Simulation summary

Calculations on BaMg6Al2 (space group P4/mmm) with PBEsol yield a DOS within ~0.4 eV of EF of 0.429 states/eV per atom, a GH of 25.87 GPa, a Hill-averaged Young's modulus of 63.39 GPa, an elastic stiffness c11 of 75.71 GPa, an elastic stiffness c12 of 12.42 GPa and an elastic stiffness c13 of 29.32 GPa.

With HSE06, we obtain for TaVMoRu (space group P4mm) a DOS within ~0.4 eV of EF of 0.298 states/eV per atom.

Calculations on Pd3C (space group P6322) with PBEsol yield a DOS within ~0.4 eV of EF of 0.433 states/eV per atom, a GH of 64.23 GPa, a Hill-averaged Young's modulus of 175.1 GPa, an elastic stiffness c11 of 289.8 GPa, an elastic stiffness c12 of 179.9 GPa and an elastic stiffness c13 of 171.6 GPa.

Calculations on Sc4NS (space group C2/m) with HSE12s yield a DOS within ~0.4 eV of EF of 0.480 states/eV per atom.